ZrNi (#62) | DFT (r2SCAN) | interband contribution to ε_2 at 3 eV: 17 | interband contribution to ε_2 at 5 eV: 9.0
Zr7Sn (Fm-3m) | DFT (r2SCAN) | interband contribution to ε_2 at 3 eV: 15 | interband contribution to ε_2 at 5 eV: 8.1
ZrTaNb (#74) | DFT (r2SCAN) | interband contribution to ε_2 at 0.5 eV: 106 | interband contribution to ε_2 at 0.75 eV: 44 | interband contribution to ε_2 at 1 eV: 37 | interband contribution to ε_2 at 1.25 eV: 34 | interband contribution to ε_2 at 1.5 eV: 29 | interband contribution to ε_2 at 2 eV: 30
VMo15 (#65) | DFT (r2SCAN) | interband contribution to ε_2 at 3 eV: 25 | interband contribution to ε_2 at 5 eV: 19
Sc6As3P2Te (C2/m) | DFT (r2SCAN) | interband contribution to ε_2 at 0.5 eV: 1.5 | interband contribution to ε_2 at 0.75 eV: 1.7 | interband contribution to ε_2 at 1 eV: 4.3 | interband contribution to ε_2 at 1.25 eV: 8.5 | interband contribution to ε_2 at 1.5 eV: 9.9 | interband contribution to ε_2 at 2 eV: 12
Ba2PtAu3Sn4 (#115) | DFT (r2SCAN) | interband contribution to ε_2 at 3 eV: 9.2 | interband contribution to ε_2 at 5 eV: 6.4
VRhAl5 (#123) | DFT (r2SCAN) | interband contribution to ε_2 at 0.5 eV: 30 | interband contribution to ε_2 at 0.75 eV: 27 | interband contribution to ε_2 at 1 eV: 18 | interband contribution to ε_2 at 1.25 eV: 18 | interband contribution to ε_2 at 1.5 eV: 18 | interband contribution to ε_2 at 2 eV: 17
Mg2Ir2Al (Immm) | DFT (r2SCAN) | interband contribution to ε_2 at 0.5 eV: 37 | interband contribution to ε_2 at 0.75 eV: 23 | interband contribution to ε_2 at 1 eV: 20 | interband contribution to ε_2 at 1.25 eV: 22 | interband contribution to ε_2 at 1.5 eV: 23 | interband contribution to ε_2 at 2 eV: 21
Sr2AuSn3 (Fmmm) | DFT (r2SCAN) | interband contribution to ε_2 at 0.5 eV: 25 | interband contribution to ε_2 at 0.75 eV: 24 | interband contribution to ε_2 at 1 eV: 19 | interband contribution to ε_2 at 1.25 eV: 15 | interband contribution to ε_2 at 1.5 eV: 15 | interband contribution to ε_2 at 2 eV: 24
HfZr2B6 (#191) | DFT (r2SCAN) | interband contribution to ε_2 at 0.5 eV: 18 | interband contribution to ε_2 at 0.75 eV: 24 | interband contribution to ε_2 at 1 eV: 27 | interband contribution to ε_2 at 1.25 eV: 27 | interband contribution to ε_2 at 1.5 eV: 27 | interband contribution to ε_2 at 2 eV: 21
Sc2Rh5CuSi2 (P4/mbm) | DFT (r2SCAN) | interband contribution to ε_2 at 0.5 eV: 60 | interband contribution to ε_2 at 0.75 eV: 39 | interband contribution to ε_2 at 1 eV: 29 | interband contribution to ε_2 at 1.25 eV: 31 | interband contribution to ε_2 at 1.5 eV: 33 | interband contribution to ε_2 at 2 eV: 24
SrCu3Si (#74) | DFT (r2SCAN) | interband contribution to ε_2 at 0.5 eV: 42 | interband contribution to ε_2 at 0.75 eV: 30 | interband contribution to ε_2 at 1 eV: 28 | interband contribution to ε_2 at 1.25 eV: 27 | interband contribution to ε_2 at 1.5 eV: 25 | interband contribution to ε_2 at 2 eV: 16
Pt2GaSn (Pnma) | DFT (r2SCAN) | interband contribution to ε_2 at 0.5 eV: 70 | interband contribution to ε_2 at 0.75 eV: 36 | interband contribution to ε_2 at 1 eV: 23 | interband contribution to ε_2 at 1.25 eV: 21 | interband contribution to ε_2 at 1.5 eV: 17 | interband contribution to ε_2 at 2 eV: 13
Ti5Si2As2 (#64) | DFT (r2SCAN) | interband contribution to ε_2 at 3 eV: 14 | interband contribution to ε_2 at 5 eV: 11
Li4AgGaAl2 (#115) | DFT (r2SCAN) | interband contribution to ε_2 at 0.5 eV: 64 | interband contribution to ε_2 at 0.75 eV: 33 | interband contribution to ε_2 at 1 eV: 18 | interband contribution to ε_2 at 1.25 eV: 14 | interband contribution to ε_2 at 1.5 eV: 8.3 | interband contribution to ε_2 at 2 eV: 7.7
La4Ni2In3 (P2/m) | DFT (r2SCAN) | interband contribution to ε_2 at 0.5 eV: 68 | interband contribution to ε_2 at 0.75 eV: 49 | interband contribution to ε_2 at 1 eV: 33 | interband contribution to ε_2 at 1.25 eV: 26 | interband contribution to ε_2 at 1.5 eV: 24 | interband contribution to ε_2 at 2 eV: 21